Calculated properties

compound, space group, case, method, remark, result, lab value
baddeleyite-type NbNO, P21/c, -, DFT-PBEsol, -, one-third of the trace of the high-frequency dielectric tensor 10.67; mean long-wavelength refractive index 3.266, -
tetragonal InAsO4 (indium arsenate), I41/a, -, AK13, -, one-third of the trace of the high-frequency dielectric tensor 3.841; mean long-wavelength refractive index 1.960, -
orthorhombic ordered Mg0.2Cd0.2Zn0.6Se, Imm2, -, DFT-PBEsol, doubtful, one-third of the trace of the high-frequency dielectric tensor 6.904; mean long-wavelength refractive index 2.627, -
rhombohedral CsRbSn2O3, R-3m, external pressure of 6 GPa, DFT-r2SCAN, doubtful, one-third of the trace of the high-frequency dielectric tensor 5.135; mean long-wavelength refractive index 2.266, -
rhombohedral BaCa2SeO6, R-3, +1% (0001) biaxial strain, HLE16, -, one-third of the trace of the high-frequency dielectric tensor 3.316; mean long-wavelength refractive index 1.821; Δn (n_e − n_o) 0.004, -
tetragonal CaHgF4, P4/nmm, superlattice period 2 + 2, DFT-PBEsol, -, "one-third of the trace of the high-frequency dielectric tensor 2.969; isotropic average of the lattice thermal conductivity tensor at 300 K 2.239 W/(m K); phonon thermal conductivity perpendicular to the c-axis at 300 K 2.489 W/(m K); phonon thermal conductivity along the c-axis at 300 K 1.740 W/(m K); κ_l,avg (300 K, no isotope scattering) 2.241 W/(m K); mean long-wavelength refractive index 1.723", -
tetragonal YVO4 (yttrium orthovanadate), I41/amd, -, DFT-r2SCAN, -, one-third of the trace of the high-frequency dielectric tensor 3.963; mean long-wavelength refractive index 1.991; Δn (n_e − n_o) 0.189, "refractive index 1.97 (at 800 nm), size of the birefringence 0.2268 (single crystal, at 589 nm, positive uniaxial)"
orthorhombic ordered CsLi2As0.5Sb0.5, Pmm2, -, DFT-PBEsol, doubtful, one-third of the trace of the high-frequency dielectric tensor 6.582; mean long-wavelength refractive index 2.566, -
SrCaMgP2, Cmc21, -, DFT-PBEsol, doubtful, "one-third of the trace of the high-frequency dielectric tensor 8.322; isotropic average of the lattice thermal conductivity tensor at 300 K 3.058 W/(m K); κ_l,avg (300 K, no isotope scattering) 3.083 W/(m K); mean long-wavelength refractive index 2.885", -
rhombohedral Mg3Ga2O6, R3m, -, AK13, -, one-third of the trace of the high-frequency dielectric tensor 3.037; mean long-wavelength refractive index 1.743; Δn (n_e − n_o) -0.070, -
tetragonal Ca4AsS2Cl, I4/mmm, -, DFT-r2SCAN, -, one-third of the trace of the high-frequency dielectric tensor 5.161; mean long-wavelength refractive index 2.272, -
rhombohedral CsInC2S6, R-3, -, DFT (LDA), doubtful, one-third of the trace of the high-frequency dielectric tensor 5.586; mean long-wavelength refractive index 2.364, -
tetragonal CsK4CuO2Se, P4/mmm, -, DFT-PBEsol, doubtful, one-third of the trace of the high-frequency dielectric tensor 3.478; mean long-wavelength refractive index 1.865, -
orthorhombic ordered Cs0.25Rb0.25Li0.5Br0.5Cl0.5, Amm2, -, DFT-PBEsol, -, one-third of the trace of the high-frequency dielectric tensor 2.713; mean long-wavelength refractive index 1.647, -
orthorhombic Fr2S3, Cmc21, -, DFT-PBEsol, -, one-third of the trace of the high-frequency dielectric tensor 4.256; mean long-wavelength refractive index 2.063, -
Cs4GaI5, I4, -, DFT-PBEsol, -, one-third of the trace of the high-frequency dielectric tensor 3.334; mean long-wavelength refractive index 1.826; Δn (n_e − n_o) -0.043, -